r2SCAN predicts that Sc₅GeS₄ (No. 87) has a superconducting critical temperature Tc at μ* = 0.10 of 1.0 K and a superconducting critical temperature Tc at μ* = 0.16 of 0.14 K.
r2SCAN gives CaAl4 (I4/mmm) a superconducting critical temperature Tc at μ* = 0.10 of 0.76 K and a superconducting critical temperature Tc at μ* = 0.16 of 0.13 K.
PBEsol with spin–orbit coupling gives ZrAuGa (No. 187) a superconducting critical temperature Tc at μ* = 0.10 of 0.00 K and a superconducting critical temperature Tc at μ* = 0.16 of 0.00 K.
r2SCAN predicts that ScCu₂Al (No. 225) has a superconducting critical temperature Tc at μ* = 0.10 of 0.00 K and a superconducting critical temperature Tc at μ* = 0.16 of 0.00 K.